DFT results

Task: estimate the r²SCAN result for a Zn atom (bonded to 4 O; 2.65 Å from the defect) at interstitial H (charge -1; as a hydroxyl; nearest metals Zn at 2.3 Å, Zn at 2.4 Å, Ga at 2.5 Å, Ga at 2.6 Å and Zn at 2.7 Å) in non-crystalline In–Ga–Zn oxide with [In]:[Ga]:[Zn] = 2:3:1 (remark: not checked against measurements; a learned potential made the glass; metals trap two of the electrons, and in HSE06 such forms are almost never as stable as charge +1; without the cell's charged background, about 0.2 eV higher per unit of positive charge; with the core hole its sign may differ).
Answer: initial-state Zn 1s binding-energy shift (relative to its element's mean in the defect-free film) 0.00 eV and initial-state Zn 1s binding-energy shift (relative to the same atom without the defect) 0.00 eV

Task: estimate the r²SCAN result for a Zn atom (bonded to 5 O; 3.72 Å from the defect) at interstitial H (charge -1; as H on metal; nearest metals Zn at 1.6 Å, Zn at 1.8 Å, Zn at 2.2 Å, Zn at 3.3 Å and Zn at 3.3 Å) in amorphous indium-zinc oxide (1:5 In:Zn) (remark: not checked against measurements; a learned potential made the glass; usually not the lowest form at this charge; includes a lasting rearrangement of the glass; without the cell's charged background, about 0.2 eV higher per unit of positive charge; with the core hole its sign may differ).
Answer: initial-state Zn 1s binding-energy shift (relative to its element's mean in the defect-free film) -0.05 eV and initial-state Zn 1s binding-energy shift (relative to the same atom without the defect) 0.04 eV